crystal  space group  theory  result
ZnMn$_{3}$Cr$_{8}$S$_{16}$  R3m, no. 160  DFT-r2SCAN  electron density of states mass 1.8 m_e; effective density of conduction states at 300 K 6e+19 per cm³; distance to the next conduction band of its spin 0.02 eV; distance to the conduction bottom of the other spin 0.03 eV; hole mass 1.0 m_e; hole density of states mass 1.5 m_e
C$_{28}$H$_{30}$MnN$_{6}$O$_{8}$S$_{2}$  P$\bar{1}$, no. 2  r²SCAN+rVV10  electron density of states mass 7.1 m_e; effective density of conduction states at 300 K 4.8e+20 per cm³; distance to the next conduction band of its spin 1.23 eV; distance to the conduction bottom of the other spin 0.00 eV; hole density of states mass 11 m_e; effective density of valence states at 300 K 9.7e+20 per cm³
Ca$_{6}$N$_{3}$H$_{2}$Br  P$\bar{3}$m1, no. 164  DFT-r2SCAN  electron density of states mass 2.2 m_e; effective density of conduction states at 300 K 8.3e+19 per cm³; distance to the next conduction band 0.18 eV; hole mass 7.3 m_e; hole density of states mass 27 m_e; effective density of valence states at 300 K 3.5e+21 per cm³
Ruddlesden–Popper Cs$_{2}$SnI$_{4}$  -  r²SCAN+rVV10  electron density of states mass 0.80 m_e; effective density of conduction states at 300 K 1.8e+19 per cm³; distance to the next conduction band 0.00 eV; hole mass 0.12 m_e; hole density of states mass 0.48 m_e; effective density of valence states at 300 K 8.4e+18 per cm³
ordered In$_{0.25}$Al$_{0.75}$Te  P6$_{3}$mc, no. 186  r²SCAN+rVV10  electron density of states mass 1.4 m_e; effective density of conduction states at 300 K 4e+19 per cm³; distance to the next conduction band 0.00 eV; hole mass 0.40 m_e; hole density of states mass 0.74 m_e; effective density of valence states at 300 K 1.6e+19 per cm³
AsCl$_{5}$  Pmmn, no. 59  r²SCAN+rVV10  electron density of states mass 1.0 m_e; effective density of conduction states at 300 K 2.7e+19 per cm³; distance to the next conduction band 0.15 eV; hole mass 4.2 m_e; hole density of states mass 6.7 m_e; effective density of valence states at 300 K 4.3e+20 per cm³
Ag$_{2}$ZnMnO$_{4}$  P2/m, no. 10  r²SCAN+U  electron density of states mass 3.8 m_e; effective density of conduction states at 300 K 1.8e+20 per cm³; distance to the next conduction band of its spin 0.79 eV; hole mass 1.2 m_e; hole density of states mass 2.6 m_e; effective density of valence states at 300 K 1e+20 per cm³
K$_{2}$TlMoCl$_{8}$  P2/m, no. 10  r²SCAN+U+rVV10  electron density of states mass 2.9 m_e; effective density of conduction states at 300 K 1.2e+20 per cm³; distance to the next conduction band of its spin 0.20 eV; hole mass 32 m_e; hole density of states mass 13 m_e; effective density of valence states at 300 K 1.1e+21 per cm³
C$_{7}$H$_{10}$O$_{5}$  P2$_{1}$, no. 4  r²SCAN+rVV10  electron density of states mass 18 m_e; effective density of conduction states at 300 K 2e+21 per cm³; distance to the next conduction band 0.00 eV; hole mass 4.9 m_e; hole density of states mass 6.3 m_e; effective density of valence states at 300 K 3.9e+20 per cm³
Hg$_{2}$SBrCl  C2/m, no. 12  r²SCAN+rVV10  electron density of states mass 0.31 m_e; effective density of conduction states at 300 K 4.3e+18 per cm³; distance to the next conduction band 0.74 eV; hole mass 1.3 m_e; hole density of states mass 3.1 m_e; effective density of valence states at 300 K 1.4e+20 per cm³
KCrSnSe$_{4}$  Pm, no. 6  r²SCAN+rVV10  electron density of states mass 0.77 m_e; effective density of conduction states at 300 K 1.7e+19 per cm³; distance to the next conduction band of its spin 1.11 eV; hole mass 0.94 m_e; hole density of states mass 2.8 m_e; effective density of valence states at 300 K 1.2e+20 per cm³
CCl4  P21/c  r²SCAN+rVV10  electron density of states mass 12 m_e; effective density of conduction states at 300 K 9.8e+20 per cm³; distance to the next conduction band 0.00 eV; hole mass 4.4 m_e; hole density of states mass 4.2 m_e; effective density of valence states at 300 K 2.1e+20 per cm³
TaSbO4  Pc  DFT-r2SCAN  electron density of states mass 2.2 m_e; effective density of conduction states at 300 K 8e+19 per cm³; distance to the next conduction band 0.34 eV; hole mass 1.0 m_e; hole density of states mass 1.3 m_e; effective density of valence states at 300 K 3.7e+19 per cm³
Cu$_{2}$SiO$_{3}$  Imm2, no. 44  DFT-r2SCAN  electron density of states mass 0.62 m_e; effective density of conduction states at 300 K 1.2e+19 per cm³; distance to the next conduction band 2.46 eV; hole mass 5.1 m_e; hole density of states mass 5.5 m_e; effective density of valence states at 300 K 3.2e+20 per cm³
K2NiF4-type Ca$_{2}$GeO$_{4}$  -  DFT-r2SCAN  electron density of states mass 0.46 m_e; effective density of conduction states at 300 K 7.7e+18 per cm³; distance to the next conduction band 1.47 eV; hole mass 1.4 m_e; hole density of states mass 3.0 m_e; effective density of valence states at 300 K 1.3e+20 per cm³
C$_{15}$H$_{20}$N$_{4}$  C2/m, no. 12  r²SCAN+rVV10  electron density of states mass 9.2 m_e; effective density of conduction states at 300 K 7.1e+20 per cm³; distance to the next conduction band 0.05 eV; hole mass 7.0 m_e; hole density of states mass 8.7 m_e; effective density of valence states at 300 K 6.4e+20 per cm³